DFT (r2SCAN) run on rhombohedral Zn2V3MnO8 (R-3m, No. 166), (0001) biaxial strain, ε = +1.5% finished: spin polarisation near the Fermi level = 99.73 %, largest spin moment on one atom = 3.914 μB